We ran HSE06 ΔSCF on r²SCAN geometries on a metal with a share of the trapped electrons at an O vacancy holding one H (charge -1; with two electrons trapped on metals) in amorphous InGaZnO4 (remark: not checked against measurements; a learned potential made the glass; without the cell's charged background, about 0.2 eV higher per unit of positive charge; some sites may ionize in a larger cell; some sites aren't minima in HSE06; some sites include a lasting rearrangement of the glass; most sites are probably less stable than at charge +1) and found that its core-level Ga 2p binding-energy shift (relative to its element's mean in the defect-free film, mean over 25 sites where that is Ga) is -0.59 eV, its core-level Ga 2p binding-energy shift (relative to its element's mean in the defect-free film, lowest of 25 sites where that is Ga) is -1.24 eV, its core-level Ga 2p binding-energy shift (relative to its element's mean in the defect-free film, highest of 25 sites where that is Ga) is -0.04 eV, its core-level In 3d binding-energy shift (relative to its element's mean in the defect-free film, mean over 36 sites where that is In) is -0.46 eV, its core-level In 3d binding-energy shift (relative to its element's mean in the defect-free film, lowest of 36 sites where that is In) is -1.22 eV and its core-level In 3d binding-energy shift (relative to its element's mean in the defect-free film, highest of 36 sites where that is In) is 0.42 eV.
We ran r²SCAN ΔSCF on the vacancy–B complex (Va_Ga–B_Ga) in GaAs (gallium monoarsenide) (charge -3, atom: Ga with 4 As at 2.42 to 2.49 Å, 3.9 Å from the defect) (remark: such values missed their lab check, which had only other elements; one k-point can split like atoms by about 0.3 eV) and found that its core-level Ga 2p binding-energy shift (relative to the perfect crystal) is -0.83 eV, its initial-state part of the Ga 2p shift (relative to the perfect crystal) is -0.82 eV and its final-state (screening) part of the Ga 2p shift (relative to the perfect crystal) is -0.01 eV.
We ran LAK ΔSCF on r²SCAN geometries on a Ga atom (with a share of the trapped electrons; neighbours O at 1.84, 1.96 and 2.08 Å; nearest metal Zn at 2.41 Å; 2.56 Å from the defect) at interstitial H (charge -1; as a hydroxyl; nearest metals Zn at 2.2 Å, Zn at 2.4 Å, Zn at 2.4 Å, Ga at 2.6 Å and In at 2.9 Å) in amorphous 1:1:4 indium-gallium-zinc oxide (remark: not checked against measurements; a learned potential made the glass; it may ionize in a larger cell; metals trap two of the electrons, and in HSE06 such forms are almost never as stable as charge +1; without the cell's charged background, about 0.2 eV higher per unit of positive charge) and found that its core-level Ga 2p binding-energy shift (relative to its element's mean in the defect-free film) is -0.58 eV.
When a Ga atom (neighbours O at 1.84, 1.90, 1.91 and 2.00 Å; nearest metal Ga at 2.88 Å; 2.26 Å from the defect) at an O vacancy (charge +2; the missing O was bonded to 3 Ga; nearest metals Ga at 2.3 Å, Ga at 2.4 Å, Ga at 2.7 Å, Ga at 3.0 Å and Ga at 3.3 Å) in amorphous Ga2O3 is calculated with HSE06 ΔSCF on r²SCAN geometries (remark: not checked against measurements; a learned potential made the glass; without the cell's charged background, about 0.2 eV higher per unit of positive charge), the core-level Ga 2p binding-energy shift (relative to its element's mean in the defect-free film) is 1.20 eV.
We ran LAK ΔSCF on r²SCAN geometries on a Ga atom (neighbours O at 1.75, 1.76 and 1.77 Å; nearest metal Zn at 3.01 Å; 2.41 Å from the defect) at an O vacancy (charge +2; the missing O was bonded to 2 Ga and 2 Zn; nearest metals Zn at 2.4 Å, Ga at 2.4 Å, Zn at 2.5 Å, Ga at 3.0 Å and Zn at 3.1 Å) in amorphous In-Ga-Zn oxide (In:Ga:Zn = 1:3:6) (remark: not checked against measurements; a learned potential made the glass; without the cell's charged background, about 0.2 eV higher per unit of positive charge) and found that its core-level Ga 2p binding-energy shift (relative to its element's mean in the defect-free film) is 0.76 eV.
We ran LAK ΔSCF on r²SCAN geometries on a random atom in a-In-Ga-O (cation ratio In:Ga = 1:2) (without defects) (remark: not checked against measurements; a learned potential made the glass) and found that its core-level Ga 2p binding-energy shift (relative to its element's mean in the defect-free film, mean over 4 sites) is 0.04 eV, its core-level Ga 2p binding-energy shift (relative to its element's mean in the defect-free film, lowest of 4 sites) is -0.11 eV, its core-level Ga 2p binding-energy shift (relative to its element's mean in the defect-free film, highest of 4 sites) is 0.13 eV, its scatter (1σ) of the core-level Ga 2p binding-energy shift (over 4 sites) is 0.11 eV, its core-level In 3d binding-energy shift (relative to its element's mean in the defect-free film, mean over 4 sites) is 0.18 eV and its core-level In 3d binding-energy shift (relative to its element's mean in the defect-free film, lowest of 4 sites) is -0.11 eV.
When the Nb–Ga complex (Nb_Sn–Ga_Sn) in cassiterite (tin(IV) oxide) (charge 0, atom: Ga with 6 O at 1.96 to 2.18 Å, part of the defect) is calculated with r²SCAN ΔSCF (remark: such values missed their lab check, which had only other elements), the core-level Ga 2p binding-energy shift (relative to Ga on Sn's site at charge -1) is 0.77 eV, the initial-state part of the Ga 2p shift (relative to Ga on Sn's site at charge -1) is 0.82 eV and the final-state (screening) part of the Ga 2p shift (relative to Ga on Sn's site at charge -1) is -0.05 eV.
We ran r²SCAN ΔSCF on a Ga atom (neighbours O at 1.82, 1.87 and 1.88 Å; H at 1.56 Å; nearest metal Zn at 2.91 Å; 1.56 Å from the defect) at interstitial H (charge -1; as H on metal; nearest metals Ga at 1.6 Å, Zn at 2.1 Å, In at 3.1 Å, Zn at 3.2 Å and In at 3.3 Å) in amorphous In-Ga-Zn oxide (In:Ga:Zn = 3:1:2) (remark: not checked against measurements; a learned potential made the glass; usually not the lowest form at this charge; includes a lasting rearrangement of the glass; without the cell's charged background, about 0.2 eV higher per unit of positive charge) and found that its core-level Ga 2p binding-energy shift (relative to its element's mean in the defect-free film) is -0.19 eV.
When Se on N's site in wurtzite GaN (P63mc) (charge +1, atom: Ga with 3 N at 1.91 Å and 1 Se at 2.32 Å, 2.3 Å from the defect) is calculated with HSE06 ΔSCF on r²SCAN geometries (remark: such values missed their lab check, which had only other elements), the core-level Ga 2p binding-energy shift (relative to the perfect crystal) is 0.71 eV.
When a Ga atom (with a share of the trapped electrons; neighbours O at 1.81, 1.93 and 1.99 Å; nearest metal Ga at 2.59 Å; 1.4 Å from the defect) at an O vacancy (charge 0; the missing O was bonded to 2 Ga and 2 Zn; nearest metals Ga at 1.4 Å, Ga at 1.6 Å, Zn at 2.1 Å, Zn at 2.6 Å and Ga at 3.4 Å) in amorphous Ga-Zn oxide (Ga:Zn = 2:1) is calculated with r²SCAN ΔSCF (remark: not checked against measurements; a learned potential made the glass), the core-level Ga 2p binding-energy shift (relative to its element's mean in the defect-free film) is -0.36 eV.
When a Ga atom (neighbours O at 1.90, 1.90 and 1.91 Å; H at 1.56 Å; nearest metal Ga at 2.92 Å; 1.56 Å from the defect) at an O vacancy holding one H (charge -1; as H on metal; the missing O was bonded to 1 In and 2 Ga; nearest metals Ga at 1.4 Å, In at 1.9 Å, Ga at 2.1 Å, In at 3.4 Å and Ga at 3.5 Å) in amorphous 1:4:1 indium-gallium-zinc oxide is calculated with r²SCAN ΔSCF (remark: not checked against measurements; a learned potential made the glass; metals trap two of the electrons, and in HSE06 such forms are almost never as stable as charge +1; without the cell's charged background, about 0.2 eV higher per unit of positive charge), the core-level Ga 2p binding-energy shift (relative to its element's mean in the defect-free film) is -0.18 eV.
When a Ga atom (neighbours O at 1.85, 1.86 and 1.88 Å; H at 1.69 and 1.76 Å; nearest metal Ga at 2.86 Å; 1.64 Å from the defect) at an O vacancy holding two H (charge 0; as two H on metals; the missing O was bonded to 3 Ga; nearest metals Ga at 1.6 Å, Ga at 2.0 Å, Ga at 2.1 Å, Ga at 3.5 Å and Ga at 3.5 Å) in a-Ga-Zn-O (cation ratio Ga:Zn = 5:1) is calculated with LAK ΔSCF on r²SCAN geometries (remark: not checked against measurements; a learned potential made the glass), the core-level Ga 2p binding-energy shift (relative to its element's mean in the defect-free film) is 0.13 eV.
When a Ga atom (bonded to 3 N at 1.93 to 1.94 Å; 2.0 Å from the defect's centre; 1.6 Å into the GaN from the interface at the N face (000-1) of GaN) at an N vacancy (charge +1; 0.9 Å into the GaN from the interface at the N face (000-1) of GaN) in a stack of Al0.25Ga0.75N grown pseudomorphically on GaN(0001) is calculated with PBEsol ΔSCF on HSE06 geometries (remark: atoms' shifts narrowly missed their lab check; one small model of the interface; the alloy is an ordered stand-in), the core-level Ga 2p binding-energy shift (relative to the same atom without the defect) is 0.45 eV, the initial-state part of the Ga 2p shift (relative to the same atom without the defect) is 0.86 eV and the final-state (screening) part of the Ga 2p shift (relative to the same atom without the defect) is -0.41 eV.
When a Ga atom (neighbours O at 1.79, 1.83, 1.92, 1.99 and 2.12 Å; nearest metal Ga at 2.88 Å; 2.44 Å from the defect) at interstitial H (charge +1; as a hydroxyl; nearest metals Ga at 2.4 Å, In at 2.6 Å, Ga at 2.9 Å, In at 3.0 Å and In at 3.2 Å) in a-In-Ga-O (cation ratio In:Ga = 1:1) is calculated with HSE06 ΔSCF on r²SCAN geometries (remark: not checked against measurements; a learned potential made the glass; without the cell's charged background, about 0.2 eV higher per unit of positive charge), the core-level Ga 2p binding-energy shift (relative to its element's mean in the defect-free film) is 0.13 eV.
When a Ga atom (bonded to 6 O at 1.83 to 2.13 Å; 0.7 Å into the β-Ga2O3 from the interface) in a stack of amorphous SiO2 layer on beta-Ga2O3(010) is calculated with r²SCAN ΔSCF on HSE06 geometries (remark: atoms' shifts narrowly missed their lab check; one small model of the interface), the core-level Ga 2p binding-energy shift (relative to the mean line inside the β-Ga2O3) is -0.65 eV.
We ran r²SCAN ΔSCF on a Ga atom (neighbours O at 1.78, 1.84, 1.85 and 1.86 Å; nearest metal Zn at 2.81 Å) in amorphous 2:1:2 indium-gallium-zinc oxide (pristine structure from quench run 4) (remark: not checked against measurements; a learned potential made the glass) and found that its core-level Ga 2p binding-energy shift (relative to its element's mean in the defect-free film) is -0.23 eV.
When a Ga atom (bonded to 5 O at 1.89 to 2.03 Å; 0.2 Å into the amorphous InGa3Zn2O8 from the interface) in a stack of amorphous InGa3Zn2O8 with an amorphous HfO2 overlayer is calculated with PBEsol ΔSCF on HSE06 geometries (remark: atoms' shifts narrowly missed their lab check; one small model of the interface), the core-level Ga 2p binding-energy shift (relative to the mean line inside the amorphous InGa3Zn2O8) is -0.05 eV, the initial-state part of the Ga 2p shift (relative to the mean line inside the amorphous InGa3Zn2O8) is -0.04 eV and the final-state (screening) part of the Ga 2p shift (relative to the mean line inside the amorphous InGa3Zn2O8) is -0.01 eV.
When a Ga atom (neighbours O at 1.83, 1.83, 1.84 and 1.86 Å; nearest metal Zn at 3.20 Å) in amorphous 5:1:3 indium-gallium-zinc oxide (pristine structure from quench run 2) is calculated with HSE06 ΔSCF on r²SCAN geometries (remark: not checked against measurements; a learned potential made the glass), the core-level Ga 2p binding-energy shift (relative to its element's mean in the defect-free film) is -0.53 eV.
We ran HSE06 ΔSCF on r²SCAN geometries on a Ga atom (with a share of the trapped electrons; neighbours O at 1.89, 1.90 and 1.99 Å; nearest metal Ga at 2.45 Å; 3.46 Å from the defect) at interstitial H (charge -1; as a hydroxyl; nearest metals Ga at 2.4 Å, Zn at 2.7 Å, Ga at 2.9 Å, In at 3.1 Å and In at 3.2 Å) in amorphous 1:3:2 indium-gallium-zinc oxide (remark: not checked against measurements; a learned potential made the glass; metals trap two of the electrons, and in HSE06 such forms are almost never as stable as charge +1; includes a lasting rearrangement of the glass; without the cell's charged background, about 0.2 eV higher per unit of positive charge) and found that its core-level Ga 2p binding-energy shift (relative to its element's mean in the defect-free film) is -0.19 eV.
When a Si dopant on a Ga site (Si_Ga) in CuAu-I ordered InGaAs2 (P-4m2, tetragonal) (In and Ga in alternate (001) planes (the real alloy is mostly random), charge +1, atom: Ga with 4 As at 2.47 to 2.53 Å, 4.1 Å from the defect) is calculated with r²SCAN ΔSCF (remark: such values missed their lab check, which had only other elements; one k-point can split like atoms by about 0.3 eV), the core-level Ga 2p binding-energy shift (relative to the perfect crystal) is 0.26 eV, the initial-state part of the Ga 2p shift (relative to the perfect crystal) is 0.27 eV and the final-state (screening) part of the Ga 2p shift (relative to the perfect crystal) is -0.01 eV.
We ran r²SCAN ΔSCF on a Ga atom (neighbours O at 1.81, 1.81, 1.83 and 1.94 Å; nearest metal Zn at 2.79 Å; 2.73 Å from the defect) at an O vacancy (charge +2; the missing O was bonded to 2 Ga and 1 Zn; nearest metals Zn at 1.6 Å, Ga at 2.4 Å, Ga at 2.7 Å, Zn at 3.5 Å and Ga at 3.5 Å) in amorphous 2:3:1 indium-gallium-zinc oxide (remark: not checked against measurements; a learned potential made the glass; without the cell's charged background, about 0.2 eV higher per unit of positive charge) and found that its core-level Ga 2p binding-energy shift (relative to its element's mean in the defect-free film) is 0.24 eV.